Compound; Symmetry; Case; Method; Result
cubic Sn2Ta2O7; Fd-3m, No. 227; -; RPBE; computed minimum direct band gap 1.589 eV
rhombohedral PbSb2Te4; R-3m, No. 166; -; r2SCAN+rVV10; computed minimum direct band gap 0.330 eV
trigonal InAl2As3; P3m1, No. 156; -; DFT (PBE); "elastic constant C33 121.4 GPa; elastic constant C44 29.98 GPa; Voigt-Reuss-Hill Poisson ratio ν_VRH 0.263; Vickers hardness (empirical model) 5.143 GPa; v_L (polycrystal) 4.973 km s⁻¹; shear sound speed (polycrystalline) 2.818 km s⁻¹"
MnFe2Ni3; P2/m; -; WC; "mean density of states in a window of roughly ±0.2 eV centred on E_F 1.011 states/eV per atom; spin polarization ratio near the Fermi energy 24.85 %; max. atomic spin moment m_s 2.409 μB"
orthorhombic GaAlPSb; Pmm2, No. 25; -; DFT (PBE); cell volume per atom 25.4 Å3/atom
shandite (Ni3Pb2S2); -; ε_biax = +2% in the (0001) plane, all other strains zero; vdW-DF2; "energy difference ΔE with respect to the unstrained lattice 5.468 meV per atom; average in-plane stress (tensile positive) 2.159 GPa"
Ba2SrZr3O9; P4/mmm; -; DFT (PBE); E_form -3.27 eV/atom
orthorhombic AlB2N3; Cmc2_1, No. 36; under an applied pressure of 8 GPa; DFT (r2SCAN); "d_max from Al to its first coordination shell 1.844 Å; change in cell volume -2.570 %"